Computed values

InGaZnO4 with an amorphous structure, Zn atom (bonded to 5 O; 3.31 Å from the defect) at an O vacancy holding one H (charge +1; as H on metal; the missing O was bonded to 2 Ga and 1 Zn; nearest metals Ga at 1.9 Å, Zn at 2.4 Å, Ga at 2.9 Å, Ga at 3.0 Å and In at 3.5 Å) | LAK on r²SCAN geometries (remark: such values missed their lab check; a learned potential made the glass; the sign means little, as η is near 1) | C_Q (e²qQ/h) of ⁶⁷Zn -10.0 MHz